{"compound": "orthorhombic SnB5O7F3", "space_group": "Cmc21", "method": "r2SCAN", "EFG V_zz (Sn) [×10²¹ V/m²]": 5.76, "asymmetry parameter η of the Sn EFG tensor": 0.49}